LAK on r2SCAN geometries predicts that an O atom (bonded to 3 In and 1 Ga; 2.55 Å from the defect) at interstitial H (charge +1; as a hydroxyl; nearest metals In at 2.4 Å, Zn at 2.5 Å, Zn at 2.6 Å, In at 2.6 Å and Ga at 2.7 Å) in amorphous-phase InGaZnO4 (remark: such values missed their lab check; a learned potential made the glass) has a ¹⁷O QCC (C_Q) of 3.46 MHz.
r2SCAN predicts that an O atom (bonded to 3 Ga; to 2 Ga without the defect; 2.62 Å from the defect) at an O vacancy holding one H (charge +1; as H on metal; the missing O was bonded to 3 Ga; nearest metals Ga at 1.8 Å, Ga at 2.0 Å, Ga at 2.0 Å, Zn at 3.2 Å and Ga at 3.4 Å) in a-GaZnO (Ga:Zn = 5:1) (remark: such values missed their lab check; a learned potential made the glass; includes a lasting rearrangement of the glass) has a ¹⁷O QCC (C_Q) of 5.22 MHz and an electric-field-gradient (EFG) asymmetry η of 0.21.
HSE06 on r2SCAN geometries gives an O atom (bonded to 2 In and 1 Ga; 2.83 Å from the defect) at an O vacancy holding one H (charge +1; as H on metal; the missing O was bonded to 3 In and 1 Ga; nearest metals In at 1.9 Å, In at 2.2 Å, In at 2.6 Å, Ga at 2.7 Å and In at 3.8 Å) in amorphous In-Ga-Zn-O (In:Ga:Zn = 3:2:1) (remark: such values missed their lab check; a learned potential made the glass) a ¹⁷O QCC (C_Q) of 5.59 MHz.
LAK on r2SCAN geometries gives an O atom (bonded to 1 Ga and 3 Zn; to 1 Ga and 2 Zn without the defect; 3.20 Å from the defect) at interstitial H (charge +1; as a hydroxyl; nearest metals Zn at 2.4 Å, Zn at 2.4 Å, Zn at 2.5 Å, Zn at 2.7 Å and Zn at 2.8 Å) in amorphous In-Ga-Zn oxide (In:Ga:Zn = 1:1:4) (remark: such values missed their lab check; a learned potential made the glass) a ¹⁷O QCC (C_Q) of -3.19 MHz.
HSE06 on r2SCAN geometries gives an O atom (bonded to 2 In and 1 Ga; 3.14 Å from the defect) at interstitial H (charge +1; as a hydroxyl; nearest metals Ga at 2.6 Å, In at 2.6 Å, In at 2.6 Å, In at 3.0 Å and Zn at 3.2 Å) in amorphous In-Ga-Zn oxide (In:Ga:Zn = 3:1:1) (remark: such values missed their lab check; a learned potential made the glass) a ¹⁷O QCC (C_Q) of 5.45 MHz.
LAK on r2SCAN geometries gives an O atom (bonded to 1 In, 2 Ga and 1 Zn at 1.87 to 2.17 Å) in amorphous In-Ga-Zn-O (In:Ga:Zn = 2:2:1) (defect-free, melt-quenched sample 5) (remark: such values missed their lab check; a learned potential made the glass) a ¹⁷O QCC (C_Q) of 2.55 MHz.
LAK on r2SCAN geometries gives an O atom (bonded to 2 Ga and 1 Zn; 2.72 Å from the defect) at an O vacancy holding two H (charge +2; as one H on metal and a hydroxyl; the missing O was bonded to 1 Ga and 3 Zn; nearest metals Ga at 1.9 Å, Zn at 1.9 Å, Zn at 2.1 Å, Zn at 2.8 Å and Zn at 3.3 Å) in a-GaZnO (Ga:Zn = 1:2) (remark: such values missed their lab check; a learned potential made the glass) a ¹⁷O QCC (C_Q) of 4.55 MHz.
LAK on r2SCAN geometries gives an O atom (bonded to 1 In and 3 Zn; 3.09 Å from the defect) at an O vacancy (charge 0; the missing O was bonded to 1 In and 3 Zn; nearest metals In at 1.6 Å, Zn at 1.8 Å, Zn at 2.3 Å, Zn at 2.4 Å and Ga at 3.6 Å) in amorphous In-Ga-Zn-O (In:Ga:Zn = 1:1:2) (remark: such values missed their lab check; a learned potential made the glass) a ¹⁷O QCC (C_Q) of 1.85 MHz.